1. gaseous Y(OH)(OiPr)2, name: hydroxodiisopropoxoyttrium: ωB97M-V//ωB97X-D3(BJ) E(cation//cation) − E(cation//neutral) -0.74 eV, energy change of the anion on relaxation from the neutral geometry -0.19 eV
2. gaseous Co(iPr-amd)2, name: bis(N,N'-diisopropylacetamidinato)cobalt: ωB97M-V//ωB97X-D3(BJ) (remark: not a one-electron transition, so may not be a spectrum's first strong band) E(cation//cation) − E(cation//neutral) -0.34 eV